DFT results

lithium bismuthate (LiBiO<sub>3</sub>) [C2/m, No. 12]; DFT-PBEsol; volume: 13.6 Å³/atom